DFT results

According to DFT (r2SCAN), the 119Sn Mössbauer parameters of Al4Cu15Sn in No. 123 has a δ_IS (Sn, rel. to CaSnO3 or SnO2) of 1.50 mm/s, a Sn quadrupole splitting of -0.14 mm/s, a main component V_zz of the EFG tensor at Sn of 1.75 ×10²¹ V/m² and a η_Q(Sn) of 0.00.
At the DFT (r2SCAN) level, the 119Sn Mössbauer spectrum of Ca2Ni2Sn in Immm shows a δ_IS (Sn, rel. to CaSnO3 or SnO2) of 1.71 mm/s, a Sn quadrupole splitting of 0.50 mm/s, a main component V_zz of the EFG tensor at Sn of -5.70 ×10²¹ V/m² and a η_Q(Sn) of 0.62.
According to DFT (r2SCAN), the 119Sn Mössbauer parameters of BeP2Sn in No. 122 has a δ_IS (Sn, rel. to CaSnO3 or SnO2) of 1.63 mm/s, a Sn quadrupole splitting of -0.12 mm/s, a main component V_zz of the EFG tensor at Sn of 1.45 ×10²¹ V/m² and a η_Q(Sn) of 0.00.
At the DFT (r2SCAN) level, the 119Sn Mössbauer spectrum of AgCuSn2S4 in Fmm2 shows a δ_IS (Sn, rel. to CaSnO3 or SnO2) of 2.55 mm/s, a Sn quadrupole splitting of -0.36 mm/s, a main component V_zz of the EFG tensor at Sn of 3.86 ×10²¹ V/m² and a η_Q(Sn) of 0.88.